Calculations on the reaction HF* → F* + H* on Ir(211) precovered with 14.6 F per nm² (1.09 nm² cell) with optB88-vdW//rev-vdW-DF2 (remark: the same calculation in rev-vdW-DF2 missed its lab check on clean surfaces' barriers; the layer rearranges into a higher form than its reference, and a lower one may exist; the layer has a lower arrangement that the search missed; only an estimate, as no saddle converged) yield an E_a of the reverse step, with the products adsorbed apart as the reference of 0.46 eV.

Calculations on the step edge parallel to [1̄21̄0] between (101̄0) terraces of Ru in P6₃/mmc (one-layer step derived from non-reconstructed vicinal (404̄1), 16.9 Å terraces capped by a narrowly spaced plane pair, energetically preferred edge termination at the PBEsol level, its lowest-coordination site being Ru with 8 nearest neighbors) with r2SCAN+rVV10 on rescaled PBEsol geometries (remark: this method missed its lab check; run without spin, though a magnetic state lies lower) yield a formation energy per step-edge period of 286 meV and a step formation energy β per unit length of 106.1 meV/Å.

With HSE, we obtain for the F_O–Li_Zn complex in InGaZnO₄ in P2/m (Ga and Zn ordered in rows, charge +1, spin 1/2, on the O site with 3 In and 1 Zn at a mean 2.12 Å, about Cs symmetry, nucleus: O with 2 Ga at 1.97 Å and 1 Li at 2.13 Å, with the most spin) a ¹⁷O Fermi contact term of -52.2 MHz, an anisotropic ¹⁷O hyperfine coupling constant b (A∥ = a + 2b) of -124 MHz, a C_Q(¹⁷O) of -12.5 MHz, an asymmetry parameter of the electric-field-gradient (EFG) tensor of 0.42, a spin-up minus spin-down electron count in the atom's Voronoi cell of 0.808 electrons and a PAW-sphere s spin population of the atom of 0.012 electrons.

With rev-vdW-DF2, we obtain for the reaction Mo(PF3)* → Mo* + PF3* on Si-terminated Mo3Si(110) (remark: this method missed its lab check; no saddle was found on the path) a barrier along the proposed path, relative to the adsorbed reactant of 1.15 eV.

Calculations on Pd lattice sites left vacant at random in PdAl in P2₁3 (c = 6.2/100 per lattice site, or 12% relative to Pd sites only) with LDA on PBEsol geometries yield a N(E_F) of 0.29 states/(eV atom).

Calculations on gaseous AlMe2(SiCl3) (name: dimethyl(trichlorosilyl)aluminium) with binary-encounter-Bethe (BEB) theory on Hartree-Fock orbitals with an ωB97M-V threshold (remark: not checked against measurements) yield a maximum total ionisation cross section by electron impact of 20.6 Å² and an electron energy at the ionization cross section maximum of 68 eV.

With optB88-vdW//rev-vdW-DF2, we obtain for the reaction Pt(PF3)4(g) + SiH3CH3(g) → PtSi(s) + 4 PF3(g) + H2(g) + CH4(g) (remark: this method missed its lab check, putting depositions too far uphill) a ΔE_el for the reaction of 0.02 eV, a reaction Gibbs energy at 200 °C with all gaseous species at partial pressures of 1 bar of -2.95 eV, a reaction Gibbs energy at 300 °C with all gaseous species at partial pressures of 1 bar of -3.52 eV and a reaction Gibbs energy at 400 °C with all gaseous species at partial pressures of 1 bar of -4.08 eV.

Calculations on a Zn atom (bonded to 4 O; 3.47 Å from the defect) at an O vacancy holding one H (charge +1; as H on metal; the missing O was bonded to 3 In and 1 Zn; nearest metals In at 1.9 Å, In at 2.2 Å, In at 2.3 Å, Ga at 3.5 Å and Zn at 3.5 Å) in In-Ga-Zn oxide (amorphous, 2:1:1 metal atomic ratio) with LAK on r2SCAN geometries (remark: such values missed their lab check; a learned potential made the glass; includes a lasting rearrangement of the glass) yield a C_Q(⁶⁷Zn) of 26.7 MHz.

Calculations on the CuCl + SiH(CH₃)₃ → CuH + SiCl(CH₃)₃ ligand-exchange transition state in the gas phase (reaction path with 2S+1 = 1) with ωB97X-D3(BJ) yield a Cu-Cl distance (breaking bond) of 2.11 Å, a Cu-Cl Mayer bond order (breaking bond) of 0.76, a Si-H distance (breaking bond) of 2.88 Å, a Si-H Mayer bond order (breaking bond) of 0.06, a forming Cu–H bond length of 1.49 Å and a Mayer bond order (MBO) of the Cu–H bond being formed of 0.88.

With PBEsol ΔSCF on r2SCAN+rVV10 geometries, we obtain for an F atom (in a molecule with no bond to the surface; bonded to C; F-C 1.36 Å; one of 2 alike) of intact adsorbed hexafluorobutadiene on a-SiO₂ (4.1 OH/nm²) (at a coverage of 0.69/nm²) (remark: not checked against measurements; one small patch, and a learned potential made the glass; the surface is metastable, as it has a lower form) a ΔE_b(F 1s) relative to the C-bound F site in an isolated C₄F₆ molecule (1.35 Å from its non-H neighbor) of -0.73 eV.

Calculations on a free-standing (011) film of 8 cation layers cut from polar orthorhombic (Pca21) Hf0.5Zr0.5O2 (polar axis c, Hf and Zr in alternate planes, with 3 H2O taken up on each face per 37 Å² cell) with one-shot HSE06 on r2SCAN+rVV10 orbitals and geometries (remark: this method missed its lab check; sensitive to the arrangement of H; the k-mesh can miss a band edge) yield a depth of the bulk valence band maximum below the vacuum level of the positive polar face of 6.27 eV and an IE from the bulk valence band edge (P⁻ face) of 8.57 eV.

Calculations on wz-AlN:Zn,Zr with 8.33% Zn and 8.33% Zr as percentages of all cation sites ((0001)-oriented film at +3% biaxial strain, single Al₄₀Zn₄Zr₄N₄₈ special quasirandom structure) with r2SCAN+rVV10 yield a Bader charge of Al (average) of 2.49 e, a Bader charge of Zn (average) of 1.09 e, a Bader charge of Zr (average) of 2.31 e and a Bader charge of N (average) of -2.36 e.

With ωB97X-D3(BJ), we obtain for gaseous MoH(CO)3⁻ (singlet, anion of: tricarbonylhydridomolybdenum) a net atomic charge of molybdenum in the Hirshfeld scheme of 0.20 e, a net atomic charge of hydrogen in the Hirshfeld scheme of -0.29 e and a Hirshfeld fragment charge of each CO ligand of -0.30 e.

With scalar-relativistic LDA, we obtain for a single gas-phase pair of neutral Br and Ta atoms (ΔE = E_pair − ΣE_atom, lowest electronic state identified) (remark: not checked against measurements; lacks spin-orbit coupling, which matters here) an E_int at R = 1.1 Å of 127.4 eV, an E_int at R = 1.2 Å of 82.58 eV, an E_int at R = 1.3 Å of 52.16 eV, an E_int at R = 1.4 Å of 32.21 eV, an E_int at R = 1.5 Å of 19.06 eV and an E_int at R = 1.6 Å of 10.31 eV.

Calculations on LaRh₂P₂ in P4/nmm (cell and coordinates from the r²SCAN meta-GGA) with r2SCAN + spin-orbit coupling yield a ρ₀λ product along a (constant mean free path approximation) of 15.6 ×10⁻¹⁶ Ω m², a resistivity–mean free path product for transport along c, constant-λ approximation of 38.3 ×10⁻¹⁶ Ω m² and a product of bulk resistivity and electron mean free path ρ_0λ (constant λ, conductivity averaged over directions) of 19.4 ×10⁻¹⁶ Ω m².

With transition-state theory on r2SCAN+rVV10, we obtain for the etch step F2(g) → F (on a further Si and a further Si) + F (on a further Si), with the surface's Si-Si parted (the first reaction of F2 near the Ge-Si back bond of (*Si)GeF3; once the site has reacted with 2 F2; Ge in place of the reacting Si atom) on Si(100)-(2×1), with one F on each dimer atom (1.18 nm² cell) (remark: this method missed its lab check on barriers; another bond may react more easily; the saddle may be that of another motion) a log10 of the rate per vacant site in s⁻¹ for barrier crossing from the gas phase, 1 Torr and 25 °C of 4.7, a log10 of the rate per vacant site in s⁻¹ for barrier crossing from the gas phase, 1 Torr and 250 °C of 4.1, a log10 of the rate per vacant site in s⁻¹ for barrier crossing from the gas phase, 1 Torr and 600 °C of 3.9, a log10 k (k in s⁻¹) at 25 °C, starting from the adsorbed state of 11.4 and a log10 k (k in s⁻¹) at 250 °C, starting from the adsorbed state of 11.7.